Compound & Space group & Case & Theory & Remark & Result \\
\hline
Ba2CuSi2O7 & C2/c & neutral Ba vacancy, 24-atom cell & PBEsol & - & net spin magnetic moment per cell 0.000 μB; largest local spin magnetic moment μ_spin 0.000 μB \\
Ba2Cu3O5 & Cmmm & (100) surface, 4.0 Å film & LDA & - & calculated band gap 0.0 eV \\
TiWCN & P3, No. 143 & neutral point defect V_W (next to 3 C and 3 N), pure-element reservoirs, 36-atom supercell & MACE-MPA-0 (machine-learned potential) & - & formation energy E_f 3.4 eV \\
Sn2Ge3STe4 & Cm, No. 8 & - & HSE06 & - & calculated largest energy gap near the Fermi level 0.797 eV; calculated occupied-unoccupied gap 0.797 eV \\
Ni3Cu(010) surface & C2/m, No. 12 & d_slab = 6.2 Å & HSE06 & doubtful: the run may have ended in a false, metastable or unconverged electronic or spin state & magnetization M 0.6 μ_B/atom \\
FePd5Sb & P4/mmm, No. 123 & - & LDA & - & N(E) within ~0.4 eV of EF 0.603 states/eV per atom; largest local spin magnetic moment μ_spin 3.242 μB \\
NbWAl6(010) surface & C2/m, No. 12 & d_slab = 9.7 Å & PET-OMat-S (machine-learned potential) & - & surface energy σ 1.8 J/m^2 \\
W3SeS4Te & Cm, No. 8 & - & rev-vdW-DF2 & - & heat of formation -0.7 eV atom⁻¹ \\
In2AlP3 & Cmc21 & - & PBEsol & - & V/N 24 Å³/atom \\
WTiMo2Te8 & P-6m2, No. 187 & neutral point defect V_W, pure-element reservoirs, 48-atom supercell & rev-vdW-DF2 & doubtful: it includes the strain energy of another functional's geometry & formation energy E_f 2.3 eV \\
RhInBi & F-43m, No. 216 & - & SG4 & - & N(E) within ~0.2 eV of EF 0.445 states/eV per atom; average Fermi velocity 7.263 10⁵ m/s \\
Ti2Ru(100) surface & I4/mmm, No. 139 & d_slab = 6.1 Å & r²SCAN & - & nearest-neighbor distance averaged over all atoms 2.491 Å; film thickness measured between the outermost atomic centers 4.488 Å; separation of the closest pair of atoms 2.469 Å \\